DFT results

compound, space group, system, theory, theoretical E_gap [eV]
Mg2Sc2Ni, Fmmm, -, DFT (r2SCAN), 0.0
Mn2RuSn (110), F-43m, 6.4 Å thin film, DFT (r2SCAN), 0.0